- Y2Ir3PtSi4 (space group C222): HSE06 hybrid DFT density of states within about 0.4 eV of the Fermi level 0.319 states/eV per atom
- SmCuSi (space group P6₃/mmc, hexagonal): r2SCAN+SOC density of states within about 0.4 eV of the Fermi level 1.265 states/eV per atom, largest spin moment on one atom 5.183 μB, largest orbital moment on one atom, in size 0.895 μB
- Ni3Sn-type Ti₃In: r2SCAN meta-GGA density of states within about 0.4 eV of the Fermi level 1.123 states/eV per atom
- Cr3Si-type Nb₃Pt, point defect Li_Nb, 1 out of 24: rMS-RPBEl density of states within about 0.4 eV of the Fermi level 0.936 states/eV per atom
- Sr₆Zn₅Al (space group Cmmm, orthorhombic): r2SCAN meta-GGA density of states within about 0.4 eV of the Fermi level 0.650 states/eV per atom
- Ti₂FeIr₂PdAl₂ (space group P4̄m2, tetragonal), point defect In_Ir (8-fold site), 1 out of 8: DFT-LDA density of states within about 0.4 eV of the Fermi level 0.557 states/eV per atom, spin polarisation near the Fermi level 24.92 %, net spin moment of the cell 2.667 μB, largest spin moment on one atom 0.965 μB
- Ge₄Sb₂Te₅Se (space group Pm, monoclinic): r2SCAN meta-GGA density of states within about 0.4 eV of the Fermi level 0.236 states/eV per atom
- CaLa₂CSn (space group Cmmm, orthorhombic): DFT (PBEsol) density of states within about 0.4 eV of the Fermi level 0.352 states/eV per atom
- Ba2IrO4 (space group I4/mmm), Al substituting for Ir, 1 in 5: HSE06 hybrid DFT density of states within about 0.4 eV of the Fermi level 0.243 states/eV per atom
- CaAg₆Ga₄ (space group P6̄m2, hexagonal), point defect Au_Ag (10-fold site), 1 out of 18: EV93 density of states within about 0.4 eV of the Fermi level 0.360 states/eV per atom
- Sr₂NbO₄ (space group I4/mmm, tetragonal), point defect In_Nb, 1 out of 5: r2SCAN meta-GGA density of states within about 0.4 eV of the Fermi level 0.266 states/eV per atom
- CsKTaBr₄I₂ (space group I4̄m2, tetragonal): MS2 density of states within about 0.4 eV of the Fermi level 0.768 states/eV per atom
- Sn₄S₃SeTe₄ (space group Cm, monoclinic), neutral point defect V_Sn (site 3 of 3), calculated in a cell of 48 atoms: r2SCAN meta-GGA density of states within about 0.4 eV of the Fermi level 0.277 states/eV per atom
- Sr₂YS₃ (space group P3̄m1, trigonal): r2SCAN meta-GGA density of states within about 0.4 eV of the Fermi level 0.254 states/eV per atom
- cubic BaMoO₃: DFT-LDA density of states within about 0.4 eV of the Fermi level 0.380 states/eV per atom
- Ti₄N₂AsSb (space group P6̄m2, hexagonal): LAK density of states within about 0.4 eV of the Fermi level 0.489 states/eV per atom
- Ca₅Zn₃ (space group Fmmm, orthorhombic): TASK density of states within about 0.4 eV of the Fermi level 0.709 states/eV per atom
- Ca₃Tl₄Al₂ (space group C2/m, monoclinic): WC density of states within about 0.4 eV of the Fermi level 0.414 states/eV per atom
- Zr₂BTe (space group P6₃/mmc, hexagonal): DFT (PBEsol) density of states within about 0.4 eV of the Fermi level 0.449 states/eV per atom
- Hf₂TiTaN (space group P4/mmm, tetragonal), neutral point defect Ta_Ti, calculated in a cell of 30 atoms: DFT (PBEsol) density of states within about 0.4 eV of the Fermi level 0.728 states/eV per atom
- MgSn₂ (space group R32, rhombohedral), point defect Mn_Mg, 1 out of 8: rev-vdW-DF2 (remark: doubtful) density of states within about 0.4 eV of the Fermi level 0.484 states/eV per atom
- SrPd2Al (space group P63/mmc): HSE06 hybrid DFT density of states within about 0.4 eV of the Fermi level 0.346 states/eV per atom
- Cu3Au-type MnNi₃, vanadium incorporated on the manganese sublattice, 1 out of 8: r2SCAN+rVV10 (remark: doubtful) density of states within about 0.4 eV of the Fermi level 0.607 states/eV per atom, spin polarisation near the Fermi level -21.70 %, net spin moment of the cell 38.86 μB, largest spin moment on one atom 3.673 μB
- SnSiGe₂ (space group P3m1, trigonal): DFT-LDA density of states within about 0.4 eV of the Fermi level 0.126 states/eV per atom